Calculated properties

According to r2SCAN+rVV10, monoclinic C$_8$H$_8$Cd$_2$N$_{16}$ (P2$_1$/c) has an electron mass (at 19° from a) of 17 m_e.